First-principles data

Cd4SSeTe2 in P3m1 by Stillinger-Weber (force field) → bulk elastic modulus 48 GPa
ordered ScRhTe0.25S0.75 in P-43m, no. 215 by PET-OMat-S (machine-learned potential) → bulk elastic modulus 117 GPa
CdSc3O in Pm-3m, no. 221 by HSE06 → bulk elastic modulus 104 GPa
MgRu2ZnGa2 in P-3m1 by HSE06 → bulk elastic modulus 148 GPa
RbI in P63/mmc, no. 194 by PBEsol → bulk elastic modulus 11 GPa [expt.: RbI (Fm-3m): bulk modulus 11 GPa (300 K, from single-crystal elastic constants)]
ZrPtGe in P63mc, no. 186 by HSE06 → bulk elastic modulus 156 GPa
SrGeAs2O8 in C2/m, no. 12 by PBEsol → bulk elastic modulus 68 GPa
LuMoO4F in P-1, no. 2 by PBEsol → bulk elastic modulus 70 GPa
Zr8FeNi3 in P422, no. 89 by MACE-MPA-0 (machine-learned potential) → bulk elastic modulus 119 GPa
Zn6HfO8 in Fm-3m, no. 225 by optPBE-vdW → bulk elastic modulus 133 GPa
CaGa2S2Te2 in C2, no. 5 by HSE06 → bulk elastic modulus 30 GPa
K2AlTlTe4 in I-42m by PET-OMAD-S+D3(BJ) (machine-learned potential) → bulk elastic modulus 25 GPa